formula, symmetry, case, method, remark, "average O–In bond length (3 bonds of the defect O, 64-site supercell, single k-point) [Å]"
zinc-blende InP, F-43m, "Cd on In's site next to O on P's site, charge 0, C3v symmetry", PBEsol at r2SCAN's lattice, the structure may be metastable in r2SCAN, 2.207